Computed values

| Crystal | Method | Remark | Thermochemical threshold at 0 K [eV] |
|---|---|---|---|
| gas-phase ion-pair formation e⁻ + PH2(NHtBu) → PH2⁻ + NHtBu⁺ (rearranged) + e⁻ | PBE0-D3(BJ)//ωB97X-D3(BJ) | not checked against measurements | 6.75 |